1. (103) CaNi2Si2 surface (space group No. 139): RPBE adsorption energy of C by RPBE 3.148 eV, adsorption energy of CH3 by RPBE 0.41 eV, adsorption energy of C less that of CH3 by RPBE 2.74 eV
2. DyIrIn (space group P-62m), (11-21) surface: RPBE adsorption energy of C by RPBE 2.494 eV, adsorption energy of CH3 by RPBE 0.55 eV, adsorption energy of C less that of CH3 by RPBE 1.94 eV
3. Pt5HgP (space group No. 123): RPBE (remark: +2.14 eV on another face) adsorption energy of C by RPBE 1.61 eV
4. (110) L10 PdZn surface (space group No. 123), slab: large: RPBE adsorption energy of C by RPBE 3.80 eV, adsorption energy of CH3 by RPBE 1.14 eV, adsorption energy of C less that of CH3 by RPBE 2.65 eV
5. PrIrGe (space group Pnma), (101) surface: RPBE adsorption energy of C by RPBE 2.79 eV
6. (112) monoclinic Cu6Sn5 surface: RPBE adsorption energy of C by RPBE 3.69 eV
7. HfZr2Si2 (space group No. 127): RPBE adsorption energy of C by RPBE 0.74 eV
8. Sc20O19 (space group No. 87): RPBE adsorption energy of C by RPBE -0.58 eV
9. (0001) CoIr surface (space group No. 187): RPBE adsorption energy of C by RPBE 1.849 eV, adsorption energy of CH3 by RPBE 0.55 eV, adsorption energy of C less that of CH3 by RPBE 1.30 eV
10. (100) ordered CdTe0.2S0.8 surface (space group No. 119): RPBE (remark: relaxed again to a volume 9% larger than its try's) adsorption energy of C by RPBE 5.02 eV
11. (010) Y5Ir2In4 surface (space group No. 55): RPBE adsorption energy of C by RPBE 1.216 eV, adsorption energy of CH3 by RPBE -0.25 eV, adsorption energy of C less that of CH3 by RPBE 1.47 eV
12. GdCuZn2 (space group Cmcm), (010) surface: RPBE (remark: relaxed again to a volume 9% larger than its try's) adsorption energy of C by RPBE 2.38 eV
13. (10-12) Fe2Co3Ge surface (space group No. 164), slab: large: RPBE adsorption energy of C by RPBE 1.59 eV, adsorption energy of O by RPBE -0.41 eV, adsorption energy of C less that of O by RPBE 2.00 eV
14. Nd6Pd13Zn4 (space group Im-3m), (110) surface: RPBE adsorption energy of C by RPBE 2.201 eV, adsorption energy of CH3 by RPBE 0.29 eV, adsorption energy of C less that of CH3 by RPBE 1.91 eV
15. NaInTe2 (space group I4/mcm), (100) surface: RPBE (remark: relaxed again to a volume 11% larger than its try's) adsorption energy of C by RPBE 4.80 eV
16. (100) osmium diselenide surface (space group No. 205): RPBE adsorption energy of C by RPBE 3.20 eV
17. ZrTiW4 (space group F-43m): RPBE (remark: −0.25 eV on another face) adsorption energy of C by RPBE -0.05 eV
18. (001) V5Mn6Ga surface (space group No. 71), slab: large: RPBE adsorption energy of C by RPBE 1.10 eV, adsorption energy of O by RPBE -2.01 eV, adsorption energy of C less that of O by RPBE 3.11 eV
19. Ni2CrS4 (space group Imma), (001) surface: RPBE adsorption energy of C by RPBE 3.43 eV
20. Ni5P (space group C2/m), (023) surface: RPBE adsorption energy of C by RPBE 1.778 eV, adsorption energy of CH3 by RPBE 0.77 eV, adsorption energy of C less that of CH3 by RPBE 1.00 eV
21. (102) ordered In0.75Ga0.25Sb surface (space group No. 121): RPBE (remark: relaxed again to a volume 9% larger than its try's) adsorption energy of C by RPBE 4.57 eV
22. (010) Ca3Ga3Al2 surface (space group No. 63): RPBE adsorption energy of C by RPBE 2.55 eV
23. (110) zincblende indium arsenide surface: RPBE adsorption energy of C by RPBE 4.61 eV
24. Cu2Ga2Te3S (space group C2), (101) surface: RPBE adsorption energy of C by RPBE 4.39 eV
25. B2 TiCo (space group Pm-3m), (110) surface: RPBE adsorption energy of C by RPBE 1.02 eV
26. (0001) Sr5In2Al3Sn surface (space group No. 187): RPBE adsorption energy of C by RPBE 3.70 eV
27. (100) LaAs5 surface (space group No. 11): RPBE adsorption energy of C by RPBE 4.25 eV